First-principles data

Compound; System; Method; Remark; Result
gaseous InH3(NHMe2); name: (dimethylamine)trihydridoindium; PBE0-D3(BJ)//ωB97X-D3(BJ); "not checked against measurements; the ion is at best metastable"; VDE of the anionic complex of weakly interacting fragments 1.46 eV
gaseous BH2(OH2); name: aquadihydridoboron; B2GP-PLYP-D3(BJ)//ωB97X-D3(BJ); not checked against measurements; VDE of the anionic complex of weakly interacting fragments 2.72 eV
gaseous FeS2; name: iron disulfide; ωB97M-V//ωB97X-D3(BJ); "not checked against measurements; spin-contaminated"; vertical photodetachment energy of the anion 3.59 eV
gaseous V(SiH3)3; name: tris(silyl)vanadium; B2GP-PLYP-D3(BJ)//ωB97X-D3(BJ); not checked against measurements; vertical photodetachment energy of the anion 3.31 eV
gaseous ScI; name: scandium monoiodide; PBE0-D3(BJ)//ωB97X-D3(BJ); "not checked against measurements; probably a little low, as the bonds to iodine come out too short"; vertical photodetachment energy of the anion 1.21 eV
gaseous HfCpBr; name: bromo(cyclopentadienyl)hafnium; B2GP-PLYP-D3(BJ)//ωB97X-D3(BJ); not checked against measurements; vertical photodetachment energy of the anion 0.78 eV
gaseous pyridazine; -; ωB97M-V//ωB97X-D3(BJ); "not checked against measurements; more diffuse functions might bind the anion more; the ion is at best metastable"; vertical photodetachment energy of the anion 0.03 eV
gaseous IrO3; name: iridium trioxide; CCSD(T)//ωB97X-D3(BJ); not checked against measurements; vertical photodetachment energy of the anion 3.39 eV
gaseous Rh(dmae); name: (2-dimethylaminoethoxo)rhodium; ωB97M-V//ωB97X-D3(BJ); "not checked against measurements; a ground state's spin is unsure"; vertical photodetachment energy of the anion 0.45 eV
gaseous SF4Br; name: bromotetrafluorosulfur; B2GP-PLYP-D3(BJ)//ωB97X-D3(BJ); not checked against measurements; vertical photodetachment energy of the anion 4.42 eV
gaseous Nb(OH)3; name: trihydroxoniobium; PBE0-D3(BJ)//ωB97X-D3(BJ); not checked against measurements; vertical photodetachment energy of the anion 0.61 eV
gaseous C7F8; name: octafluorotoluene; ωB97M-V//ωB97X-D3(BJ); not checked against measurements; vertical photodetachment energy of the anion 1.91 eV
gaseous Mn(EtCp)2; name: bis(ethylcyclopentadienyl)manganese; B2GP-PLYP-D3(BJ)//ωB97X-D3(BJ); not checked against measurements; vertical photodetachment energy of the anion 1.39 eV
gaseous MnH(CO)3; name: tricarbonylhydridomanganese; ωB97M-V//ωB97X-D3(BJ); "not checked against measurements; spin-contaminated"; vertical photodetachment energy of the anion 1.91 eV
gaseous ZrF4(NH3); name: amminetetrafluorozirconium; B2GP-PLYP-D3(BJ)//ωB97X-D3(BJ); "not checked against measurements; the ion is at best metastable"; vertical photodetachment energy of the anion 0.83 eV
gaseous ZrF4(SMe2); name: (dimethyl sulfide)tetrafluorozirconium; ωB97M-V//ωB97X-D3(BJ); "not checked against measurements; spin-contaminated"; VDE of the anionic complex of weakly interacting fragments 4.19 eV
gaseous C3F6; name: hexafluoropropene; PBE0-D3(BJ)//ωB97X-D3(BJ); not checked against measurements; vertical photodetachment energy of the anion 2.09 eV
gaseous SiF3(OSiMe3); name: trifluoro(trimethylsiloxy)silane; PBE0-D3(BJ)//ωB97X-D3(BJ); "not checked against measurements; the ion is at best metastable"; vertical photodetachment energy of the anion 2.22 eV
gaseous Ni(NH3); name: amminenickel; r2SCAN-D4//ωB97X-D3(BJ); not checked against measurements; VDE of the anionic complex of weakly interacting fragments 1.20 eV
gaseous ZrF4(thf); name: tetrafluoro(tetrahydrofuran)zirconium; B2GP-PLYP-D3(BJ)//ωB97X-D3(BJ); "not checked against measurements; the ion is at best metastable"; vertical photodetachment energy of the anion 0.97 eV
gaseous FeOCl; name: chlorooxoiron; B2GP-PLYP-D3(BJ)//ωB97X-D3(BJ); not checked against measurements; vertical photodetachment energy of the anion 2.53 eV
gaseous Co(OAc); name: (acetato)cobalt; B2GP-PLYP-D3(BJ)//ωB97X-D3(BJ); "not checked against measurements; an electronic state is unsure"; vertical detachment energy (VDE) of the structurally rearranged anion 1.95 eV
gaseous TaOI; name: iodooxotantalum; B2GP-PLYP-D3(BJ)//ωB97X-D3(BJ); "not checked against measurements; probably a little low, as the bonds to iodine come out too short"; vertical photodetachment energy of the anion 1.91 eV
gaseous W(OH)2; name: dihydroxotungsten; CCSD(T)//ωB97X-D3(BJ); not checked against measurements; vertical photodetachment energy of the anion 1.34 eV
gaseous Au(PMe3); name: (trimethylphosphine)gold; ωB97M-V//ωB97X-D3(BJ); "not checked against measurements; unsure, as CCSD(T) disagrees"; VDE of the anionic complex of weakly interacting fragments 2.11 eV
gaseous HfF4(NH3); name: amminetetrafluorohafnium; CCSD(T)//ωB97X-D3(BJ); "not checked against measurements; the ion is at best metastable"; VDE of the anionic complex of weakly interacting fragments 2.32 eV
gaseous CFCl2Br; name: bromodichlorofluoromethane; CCSD(T)//ωB97X-D3(BJ); "not checked against measurements; spin-contaminated"; vertical photodetachment energy of the anion 2.80 eV
gaseous SiHCl3; name: trichlorosilane (TCS); B2GP-PLYP-D3(BJ)//ωB97X-D3(BJ); not checked against measurements; vertical photodetachment energy of the anion 2.64 eV
gaseous ZrEt; name: ethylzirconium; r2SCAN-D4//ωB97X-D3(BJ); not checked against measurements; vertical photodetachment energy of the anion 0.71 eV
gaseous GeHMe2Cl; name: chlorodimethylgermane; ωB97M-V//ωB97X-D3(BJ); "not checked against measurements; the ion is at best metastable"; vertical photodetachment energy of the anion 2.12 eV
gaseous NiBr; name: nickel monobromide; PBE0-D3(BJ)//ωB97X-D3(BJ); "not checked against measurements; the double hybrid and the other functionals disagree; a ground state's spin is unsure; not a one-electron transition, so may not be a spectrum's first strong band"; vertical photodetachment energy of the anion 1.64 eV
gaseous ZrH; name: zirconium monohydride; CCSD(T)//ωB97X-D3(BJ); not checked against measurements; vertical photodetachment energy of the anion 0.96 eV